formula	symmetry	system	experimental value	method	remark	result
NaLiGe2Si2N6	Cm	C substituting for N (next to 2 Ge), 5.56% C	-	HSE06@PBE	doubtful	theoretical width of the largest electronic gap close to E_F 2.251 eV
Si3C	R3m, no. 160	(11-20) slab, d_slab = 3.4 Å	-	DFT (PBE)	-	electron affinity χ 4.22 eV
β-Sn3N4	P63/m	-	-	DFT (r2SCAN)	-	lattice constant a 8.856 Å; lattice constant c 3.440 Å
AgZn2	P63/mmc, no. 194	(10-10) slab, d_slab = 4.4 Å	-	DFT (PBEsol)	doubtful	work function 4.41 eV
KHgSb	P63/mmc, no. 194	neutral Hg-on-Sb antisite defect (Hg_Sb), 24-atom cell, chemical potentials of the pure elements	-	DFT (PBEsol)	doubtful	defect formation enthalpy ΔH_f 0.58 eV
TaWS2Se2	P-6m2, no. 187	neutral S-on-Se antisite defect (S_Se), supercell size: 24 atoms	-	PBE+D3(BJ)	-	density of electronic states g(E) within roughly 0.4 eV on either side of the Fermi level 0.354 states/eV per atom
zinc-blende CdS	F-43m, no. 216	-	CdS (P63mc): Young's modulus = 45 GPa; CdS (hexagonal, P63mc): shear modulus = 15 GPa (polycrystal, 293 K), Poisson's ratio = 0.38 (293 K, polycrystal average from single-crystal data)	CHGNet 0.3.0+D3(BJ) (machine-learned potential)	-	Hill-averaged shear modulus G_H 19.93 GPa; E_Hill 53.81 GPa; single-crystal elastic constant C11 80.47 GPa; single-crystal elastic constant C12 49.48 GPa; single-crystal elastic constant C44 23.58 GPa; Poisson's ratio (Voigt–Reuss–Hill average) 0.350
TaSiC2	P3m1	neutral C vacancy (site 6 of 6), 36-atom cell, from the pure elements	-	DFT (PBEsol)	-	defect formation enthalpy ΔH_f 1.49 eV
diamond-cubic Ge	-	(111) slab, film thickness: 13.3 Å, termination: H	-	DFT (LDA)	-	electron affinity χ 3.40 eV
Ga4Al2P5N	C2	-	-	DFT (PBEsol)	-	atomic volume 18.3 Å^3/atom
In2Ga2Sb3P	R3m, no. 160	-	-	DFT (PBE)	-	formation energy per atom -0.14 eV per atom
bcc Nb	-	(111) slab, d_slab = 7.5 Å	Nb (Im-3m): mean surface energy = 2.1 J/m² (high temperature, near melting point)	EAM (force field)	-	surface energy γ 2.47 J m-2
HgZnTeSe	P3m1, no. 156	-	-	PBEsol+U	-	theoretical VBM–CBM gap 0.00 eV
Hg2Mg5ZnS4Te4	P1, no. 1	-	-	MACE-MPA-0+D3(BJ) (machine-learned potential)	-	Hill-averaged shear modulus G_H 11.08 GPa; E_Hill 30.42 GPa; maximum zone-centre phonon frequency ω_max of the modelled cell 339.4 cm-1; alloy formation enthalpy from the Cm parent compounds HgZn3S2Te2 and HgMg3S2Te2 14.70 meV/atom; Poisson's ratio (Voigt–Reuss–Hill average) 0.373; longitudinal wave velocity of the polycrystalline aggregate 3.443 km/s
SnSi3	R3m, no. 160	-	-	DFT (PBE)	-	theoretical smallest direct gap 0.364 eV
SrNiO2	Cmcm	(001) surface, 3.7 Å film	-	DFT (PBEsol)	-	surface energy γ 1.05 J m-2